DFT results

Task: estimate the HSE06 (relaxed in HSE06) result for one added water molecule (whole or as two hydroxyls) in amorphous InGaZnO4 of low density (5.53 g/cm³) (mean over sites beside voids) (remark: a learned potential made the glass; not checked against measurements, and a related check on crystals missed).
Answer: energy change on splitting the molecule into two hydroxyl groups -0.36 eV

Task: estimate the DD-PBE0 on HSE06 geometries result for a Co interstitial complexed with substitutional C (Co_{i}–C_{Si}) in diamond cubic Si (charge 0, spin 1/2, about C2v symmetry, nucleus: Si with 4 Si at 2.36 to 2.44 Å, 4.7 Å from the atom with the most spin, mean of 2 alike).
Answer: net unpaired spin inside the atomic Voronoi polyhedron -0.001 electrons